With DFT-r2SCAN, we obtain for orthorhombic MnCoB₂ in Pmc2₁, no. 26 an electron occupation of the 3d subshell per manganese atom of 5.8, a manganese 3d band centre (filled states only, Fermi level at zero) of -2.84 eV, an electron occupation of the 3d subshell per cobalt atom of 7.8, a cobalt 3d band centre (filled states only, Fermi level at zero) of -2.35 eV, an electron occupation of the 2p subshell per boron atom of 2.7 and a boron 2p band centre (filled states only, Fermi level at zero) of -5.53 eV.
Calculations on tetragonal Sc₂PtSn in P4/mmm, no. 123 with DFT-r2SCAN yield a bulk resistivity times mean free path along the axis where the product is largest of 15.0 ×10⁻¹⁶ Ω m².
Calculations on cubic Ba₂GaNbO₆ in Fm3̄m, no. 225 with DFT-r2SCAN yield a highest zero-field quadrupole resonance frequency of the O nuclei of 0.859 MHz.
Calculations on tetragonal Pd₂ZnAl₃ in P4/mmm, no. 123 with DFT-r2SCAN yield a Bader partial charge averaged over Pd sites of -1.88 e, a Bader partial charge averaged over Zn sites of -0.62 e and a Bader partial charge averaged over Al sites of 1.46 e.
With r²SCAN+rVV10, we obtain for monoclinic La₄BiSb₂Se in P2/m, no. 10 a Drude plasma frequency of 3.09 eV, an rms electron group velocity at E_F of 6.47 ×10⁵ m/s, a ρ_0 × λ of 33.3 ×10⁻¹⁶ Ω m², a ħω_p,min of 3.06 eV, a maximum Drude plasma frequency of 3.12 eV and an electrical resistivity times electron mean free path (ρ·λ) for transport along the best axis of 32.7 ×10⁻¹⁶ Ω m².
With r²SCAN+U, we obtain for EuMn7O12 in Im-3 a V_zz at the O nucleus of -7.30 ×10²¹ V/m², an asymmetry parameter η of the O EFG tensor of 0.53, an O quadrupolar coupling magnitude of 4.52 MHz and a highest zero-field quadrupole resonance frequency of the O nuclei of 1.29 MHz.
With r²SCAN+rVV10, we obtain for trigonal Rb₂SnAs₂S₆ in P3̄, no. 147 a V_zz at the As nucleus of -20.7 ×10²¹ V/m², an asymmetry parameter η of the As EFG tensor of 0.00, an As quadrupolar coupling magnitude of 156 MHz, a highest zero-field quadrupole resonance frequency of the As nuclei of 77.9 MHz, a V_zz at the S nucleus of -15.2 ×10²¹ V/m² and an asymmetry parameter η of the S EFG tensor of 0.99.
Calculations on YSeF in P63/mmc with DFT-r2SCAN yield an energy separation between the two highest valence bands of 0.00 eV.